Formula & Space group & System & Method & Remark & Result \\
\hline
Ba$_{2}$Sc$_{2}$Au$_{2}$TeSe$_{5}$ & Pm & - & PET-MAD-S 1.6 (machine-learned potential) & doubtful: the cell and its end members may not have kept one structure & enthalpy of mixing ΔH$_{mix}$ from the P21/m end members BaScAuTe$_{3}$ and BaScAuSe$_{3}$ 31.64 meV atom⁻¹ \\
VSn$_{2}$ & - & slab cut parallel to the (0001) plane, about 7 Å thick, with Pb for the outermost Sn & HSE12s & - & net spin moment 1.14 μ_B/atom \\
BiInO3 & Pna21 & (010) surface, 8.4 Å film & HSEsol & - & valence band maximum below the vacuum level 6.48 eV \\
Al$_{4}$P$_{2}$AsSb(11$\bar{2}$0) surface & P3m1 & 10.0 Å film & hybrid DFT (HSE06) & - & calculated lowest direct band-gap energy E$_{dir}$ 1.821 eV \\
La8Zn & I4/mmm & (110) surface, 22.6 Å film & vdW-DF & - & electron work function 1.98 eV \\
BeSiSb2 & I-42d & (110) surface, 6.1 Å film & DFT (r2SCAN) & - & average nearest-neighbor distance 2.469 Å; vertical distance between the film's topmost and bottommost nuclei 4.700 Å; minimum distance between any two atoms 2.420 Å \\
Sc4SiTe3 & P2/c & Se substituting for Te (site 1 of 3), 1 in 12 & hybrid DFT (HSE06) & - & electronic density of states near the Fermi level (within about 0.4 eV) 0.355 states/eV per atom \\
Ag$_{5}$F$_{6}$ & C2/m & neutral V$_{\mathrm{Ag}}$ (site 2 of 3), 33-atom cell, Ag-rich & DFT (LDA) & doubtful: it includes the strain energy of another functional's geometry & energy of formation 0.43 eV \\
CaYPt$_{2}$(110) surface & P4/mmm & 4.9 Å film & r2SCAN+SOC & - & surface energy 0.95 J m⁻² \\
MnAl$_{12}$ & Im$\bar{3}$ & Ga$_{\mathrm{Al}}$, 1 in 24 & OFR2 & - & electronic density of states near the Fermi level (within about 0.4 eV) 0.308 states/eV per atom \\
hafnium germanate & I4$_{1}$/amd & neutral V$_{\mathrm{O}}$, 36-atom cell, from the pure elements & DFT (PBEsol) & - & energy of formation 3.69 eV \\
CaNiRuGe2 & I-4m2 & (100) surface, 6.0 Å film & vdW-DF-C09 & doubtful: it includes the strain energy of another functional's geometry & surface energy 1.84 J m⁻² \\
TiV$_{2}$MoSi$_{2}$ & Pm & - & DFT (LDA) & - & electronic density of states near the Fermi level (within about 0.4 eV) 0.748 states/eV per atom \\
Na$_{6}$MgSn$_{2}$ & C2/m & - & DFT (PBEsol) & without LO-TO splitting & highest phonon wavenumber at q = 0 (without LO–TO splitting) 302 cm-1 \\
V$_{3}$SnGe$_{5}$ & C2 & - & DFT (r2SCAN) & - & electronic density of states near the Fermi level (within about 0.4 eV) 0.518 states/eV per atom; shear modulus (VRH average) 95.35 GPa; modulus of elasticity (Hill average) 232.2 GPa; enthalpy of mixing ΔH$_{mix}$ from the P6222 end members VGe$_{2}$ and VSn$_{2}$ 44.58 meV atom⁻¹; ν$_{VRH}$ 0.218; longitudinal acoustic velocity (polycrystalline average) 5.874 km s⁻¹ \\
Sc$_{10}$BC & C2/m & - & PET-MAD-S 1.6 (machine-learned potential) & - & K$_{0}$ 56 GPa \\
ordered In$_{2}$S$_{1.5}$Se$_{1.5}$ & Pm & - & rVV10 & - & E$_{form}$ -0.52 eV per atom \\
CdBiSb & P3m1 & - & DFT (PBEsol) & - & elastic tensor component C$_{33}$ 57.27 GPa; elastic tensor component C$_{44}$ 30.47 GPa; ν$_{VRH}$ 0.328; longitudinal acoustic velocity (polycrystalline average) 2.872 km s⁻¹; polycrystalline transverse sound velocity 1.454 km s⁻¹; Debye temperature from elastic constants 158.7 K \\
Mo$_{3}$InS$_{3}$(0001) surface & P6$_{3}$/m & 8.8 Å film & DFT (LDA) & doubtful: it includes the strain energy of another functional's geometry & surface energy 1.17 J m⁻² \\
PtNi$_{4}$ & I4/m & - & PBEsol+DMFT & - & maximum PM-phase persistent d-shell moment 0.330 μB; highest instantaneous on-site magnetic moment of the d electrons 1.052 μB; effective mass enhancement 2.072 \\
2H-tungsten diselenide & - & Lu$_{\mathrm{W}}$, 1 in 8 & r2SCAN+rVV10 & doubtful: the moment doesn't fit the electron count, so bands are partly filled on this k-mesh & net magnetic moment of the simulation cell (spin only) 2.135 μB; largest atomic spin magnetic moment 0.402 μB \\
cubic dititanium carbide & - & Ba$_{\mathrm{Ti}}$, 3.12% Ba & DFT (r2SCAN) & - & electronic density of states near the Fermi level (within about 0.4 eV) 0.526 states/eV per atom \\
SrSiO3 & Pm-3m & Nb substituting for Sr, 1 in 7 & DFT (r2SCAN) & - & net magnetic moment of the simulation cell (spin only) 2.97 μB; largest atomic spin magnetic moment 2.074 μB \\
Be2ZnSe3 & Cc & (010) surface, 5.6 Å film & PET-OMAD-S (machine-learned potential) & - & surface energy 0.53 J m⁻² \\
K$_{2}$PbSeTe & P2$_{1}$/m & - & hybrid DFT (HSE06) & - & cell volume per atom 41.8 Å^3/atom \\
Co$_{2}$AgSn$_{4}$ & C2/m & - & MACE-MPA-0 (machine-learned potential) & - & cell volume per atom 20.0 Å^3/atom \\
K2NaTiOF5 & I4mm & neutral K vacancy, 30-atom cell & DD-RSH-CAM & doubtful: the run may have ended in a false, metastable or unconverged electronic or spin state & largest atomic spin magnetic moment 0.530 μB \\
Zr$_{2}$CuS$_{4}$ & I4$_{1}$/amd & - & WC & - & electronic density of states near the Fermi level (within about 0.4 eV) 0.387 states/eV per atom \\
ZrTa2Ir9 & P4/mmm & neutral Ir vacancy (site 3 of 4), 24-atom cell, from the pure elements & BEEF-vdW & - & energy of formation 3.31 eV \\
Bi$_{2}$STeI$_{2}$ & Pm & 2D sheet, 1 layer & rVV10 & - & E$_{form}$ -0.47 eV per atom \\
Ti$_{3}$TaCoAl$_{5}$ & P4mm & neutral Al$_{\mathrm{Ti}}$ (site 2 of 3), 40-atom cell & DFT (LDA) & - & electronic density of states near the Fermi level (within about 0.4 eV) 0.693 states/eV per atom \\
AlGa$_{3}$AsSb$_{3}$ & Cm & - & DFT (r2SCAN) & - & a 7.369 Å; cell parameter along the b axis 4.256 Å; unit-cell edge length c 14.04 Å; crystal density 5.100 g/cc; average nearest-neighbor distance 2.583 Å; average nearest-neighbor distance around Al (CN = 4) 2.645 Å \\